Calculated properties

LiCuPO₄ in Pnma, No. 62
functional: HSE06 hybrid DFT
volume: 10.1 Å³ per atom

YMg₂O₂(PO₄) in Cmc2₁, No. 36
functional: r2SCAN+rVV10
calculated least direct gap: 4.70 eV